First-principles data

When O_i in a-InGaZnO4 (quench rate 270 K/ps) is calculated with DFT-r2SCAN (remark: a learned potential made the glass; not checked against measurements, and a related check on crystals missed), the SD over sites of the (0/-2) CTL above the VBM is 0.20 eV.